First-principles data

formula & case & functional & remark & distance from Rh to its nearest atom [Å] \\
\hline
additional rhodium atom in the amorphous HfSiO$_4$ matrix & q = +2, ensemble mean over amorphous models, lowest-energy site in each & r2SCAN & this method missed its lab check; a learned potential made the glass & 2.03 \\
additional rhodium atom in the amorphous Si$_3$N$_4$ matrix & q = +2, ensemble mean over amorphous models, lowest-energy site in each & r2SCAN & this method missed its lab check; a learned potential made the glass; the guest binds to a flaw of the glass in some cells & 2.01 \\